Simulation summary

MnFeZn2 [P4mm] was studied in r2SCAN, where its average volume per atom equals 14 Å³/atom.
tetragonal Zn7Ga [#139] was studied in r2SCAN, where its average volume per atom equals 15 Å³/atom.
Within r2SCAN, Ir11Zn6B6 [Pmmm] is found to have an average volume per atom of 12 Å³/atom.
tetragonal LaIr2GaSi [#107] was studied in r2SCAN, where its average volume per atom equals 18 Å³/atom.
Ra3Pa2O7 [I4/mmm] was studied in r2SCAN, where its average volume per atom equals 20 Å³/atom.
Within r2SCAN, tetragonal ScCo4Ga3 [#123] is found to have an average volume per atom of 12 Å³/atom.
Within r2SCAN, tetragonal Ca2MgNi3Ge4 [#115] is found to have an average volume per atom of 17 Å³/atom.
Within r²SCAN+rVV10, monoclinic BiCdI [#11] is found to have an average volume per atom of 36 Å³/atom.
Mg6Sn2Ge [Immm] was studied in r2SCAN, where its average volume per atom equals 24 Å³/atom.
Within r²SCAN+rVV10, trigonal YGaBr [#164] is found to have an average volume per atom of 26 Å³/atom.
monoclinic Zr2TiS6 [#12] was studied in r²SCAN+rVV10, where its average volume per atom equals 22 Å³/atom.
Within r2SCAN, monoclinic Y2Ti4Co3N3 [#15] is found to have an average volume per atom of 13 Å³/atom.
Within r2SCAN, MgPt6Sn [P4/mmm] is found to have an average volume per atom of 16 Å³/atom.
monoclinic Zn3PBr2Cl [#6] was studied in r²SCAN+rVV10, where its average volume per atom equals 25 Å³/atom.
Within r²SCAN+rVV10, monoclinic Rb2PaU2Se6 [#12] is found to have an average volume per atom of 34 Å³/atom.
Within r2SCAN, hexagonal LaY2Cu6 [#191] is found to have an average volume per atom of 19 Å³/atom.